## ZrFe4Au (F-43m), -0.5% biaxial strain in the (001) plane
MACE-MPA-0 (machine-learned potential) results
lowest zone-center optical phonon frequency (negative if imaginary): 97.72 1/cm

## MgCdZnTe3 (Cm)
HSEsol results
calculated smallest direct gap: 2.105 eV

## Sr2LaTaO6 (C2/m)
HSE12 results
calculated smallest direct gap: 5.887 eV

## LiCa2AsO (P4/mmm)
PBEsol+D3 results
lowest zone-center optical phonon frequency (negative if imaginary): 113.8 1/cm